1. Fe5Ni6Zn (space group Immm): DFT-r2SCAN C11 236 GPa, C12 165 GPa, C13 150 GPa, C22 272 GPa, C23 161 GPa, C33 237 GPa